Calculated properties

Fm-3m Pt(110) on I-42d CuAlSe2(110) was studied in r2SCAN+rVV10 with HSE06 band edges (remark: this method failed a lab check: a barrier's change between two metals on one substrate), where its electron barrier equals 1.32 eV and its hole barrier equals 0.988 eV.

δ-Ni2Si(001)/tetragonal Ba4Sb2O(001) was studied in r2SCAN+rVV10 with HSE06 band edges (remark: this method failed a lab check: a barrier's change between two metals on one substrate), where its electron barrier equals 0.690 eV and its hole barrier equals 0.266 eV.